First-principles data

crystal & symmetry & functional & remark & formation energy from the elements [eV/atom] \\
\hline
rhombohedral PbReF$_6$ & R$\bar{3}$m, rhombohedral & SevenNet-0 (machine-learned potential) & - & -2.07 \\
TiMn2Mg & P4/mmm & GGA-PBEsol & doubtful & 0.17 \\